compound & symmetry & system & functional & remark & result \\
\hline
C6 Hf1 Ta5 & P-3m1 & - & r2SCAN & - & density 14.14 g/cm³; mean distance to the nearest neighbour 2.237 Å; lattice constant a 3.174 Å; lattice constant c 15.55 Å; mean distance from the Hf site to its 6 nearest neighbours 2.290 Å \\
ScGaO3 & R-3 & - & r2SCAN & - & density 5.080 g/cm³; mean distance to the nearest neighbour 1.966 Å; lattice constant a 5.157 Å; lattice constant c 13.86 Å; mean distance from the Ga site to its 6 nearest neighbours 2.011 Å \\
Ag3 Sn4 & R-3m & - & PBEsol & - & energy of formation 0.00 eV/atom \\
Br1 Cl1 I1 Li3 & Cc & under biaxial strain of -1.5% in the (100) plane & GLLB-SC & - & calculated band gap 7.55 eV \\
Au2 V3 & I4/mmm & - & PET-OMat-S (machine-learned potential) & - & shear modulus (Hill average) 42.15 GPa; Young's modulus (Hill average) 116.3 GPa; elastic constant C11 225.4 GPa; elastic constant C12 120.8 GPa; elastic constant C13 141.5 GPa; elastic constant C33 190.1 GPa \\
Ni1 Pt2 W1 & I-4m2 & fixed TaPt$_{2}$Ni cell & PBEsol & - & net moment 0.00 μB/atom \\
Hf4RhCd & P4/mmm & on the lattice of Hf4RhIn & r2SCAN & - & resistivity times mean free path, ρλ (along c) 33.52 10⁻¹⁶ Ω m² \\
Al1 Mo1 Sb1 & I4mm & - & r2SCAN & - & lattice constant a 3.453 Å; lattice constant c 8.577 Å; density 7.947 g/cm³; mean distance to the nearest neighbour 2.770 Å; mean distance from Al to its 10 nearest neighbours 2.839 Å \\
WSi3C4 & Amm2 & - & MACE-MPA-0 (machine-learned potential) & - & lowest optical phonon at the zone centre (negative if imaginary) 145.4 cm⁻¹ \\
Au2 Cs2 K1 P2 Rb1 & Pm & - & r2SCAN & without LO-TO splitting & top optical phonon 303 cm-1 \\
CdMgSe2 & Pmc21 & - & PET-OMAD-S (machine-learned potential) & - & volume 27.2 Å³/atom \\
In3 Zr1 & I4/mmm & under biaxial strain of +2.4% in the (001) plane & PET-MAD-S 1.6 (machine-learned potential) & - & volume 22.9 Å³/atom \\
LaCd2SnGe & I4mm & on the lattice of LaAg2SnGe & LDA & - & density of states within about 0.2 eV of the Fermi level 0.355 states/eV per atom \\
Cs2 H6 Pt1 & Fm-3m & - & mBEEF & - & volume 20.9 Å³/atom \\
Br6 In1 Mn1 V1 & P312 & - & HSE06 & - & net moment 0.78 μB/atom \\
H1 Sb1 Si1 & R3m & - & HSE06+D3(BJ) & - & calculated smallest direct gap 2.493 eV \\
Ge1 N4 Y2 Zn1 & I-4 & - & r2SCAN+D3(BJ)-ATM & without LO-TO splitting & top optical phonon 686 cm-1 \\
Mo2 Sn1 Ti1 & Ama2 & - & PBEsol & - & volume 16.3 Å³/atom \\
In3AlBi4 & R3m & on the lattice of In3AlSb4 & HSE06 & - & calculated band gap 0.00 eV \\
N1 Ta1 Ti3 & Pm-3m & - & N12 & - & energy of formation -0.68 eV/atom \\
As1 C2 P1 Ti4 & P-6m2 & fixed Ti$_{4}$C$_{2}$SbP cell & PBEsol & - & phonon-limited resistivity at 300 K 48.3 μΩ cm \\
As2 Ga1 In5 Sb4 & C2 & under biaxial strain of +4.5% in the (001) plane & r2SCAN & - & longest distance from As to its first shell of neighbours 2.743 Å; strain normal to the (001) plane -3.598 % \\
P2 Pb1 Zn1 & I-42d & +3% (001) biaxial strain, out-of-plane dimension fixed & PBEsol & - & lowest optical phonon at the zone centre (negative if imaginary) 62.66 cm⁻¹ \\
Co2 Nb1 Pt1 & Fm-3m & - & HSE03 & - & calculated band gap 0.00 eV \\